low-cristobalite SiO₂(101) (single-silanol coverage: 4.9 nm⁻²), band of the O-H stretch of weakly hydrogen-bonded OH bonded to Si (the 2nd highest in wavenumber of 3 such; one mode per cell) at the reacting site after the step Hf-O-H* + ZrCl4 → Hf-O-ZrCl3* + HCl (earlier: HfCl4 binds at O-H and loses Cl as HCl, then H2O replaces the grafted group's Cl with OH, releasing HCl (three times)), computational cell 1.6 nm² in area by r2SCAN+rVV10 (remark: such values missed their lab check in r2SCAN+rVV10; the product may have lower forms; rough for a hydrogen-bonded group) => fundamental frequency in the Morse oscillator model 3493 cm-1
β-Si3N4(0001) with 6.0 NH2 and 6.0 NH per nm², band of the symmetric N-H stretch of hydrogen-bonded NH2 bonded to Si (one mode per cell) at the reacting site after the step Ru(dmbd)(CO)3 → Ru(dmbd)(CO)2* + CO (dmbd = 2,3-dimethylbutadiene), 1.5 nm² cell by r2SCAN+rVV10 (remark: such values missed their lab check in r2SCAN+rVV10; the product may have lower forms; rough for a hydrogen-bonded group) => fundamental frequency in the Morse oscillator model 3372 cm-1